DFT results

When BP (F-43m) with 6.25% of the P atoms replaced by O (2.7×10²¹ cm⁻³) (regular array of uncharged dopant atoms, r2SCAN-optimized cell of the undoped host, site point group 3m, spin-orbit effects omitted) is calculated with LAK on r²SCAN geometries (remark: not checked against measurements), the computed mean energy of the majority-spin impurity band in the gap (above the valence band edge) is 0.88 eV, the computed bottom of the majority-spin impurity band in the gap (above the valence band edge) is 0.74 eV, the computed top of the majority-spin impurity band in the gap (above the valence band edge) is 0.99 eV, the filling of the majority-spin impurity band in the gap is 100 %, the share on O of the majority-spin impurity band in the gap is 7 % and the share on O's neighbors of the majority-spin impurity band in the gap is 45 %.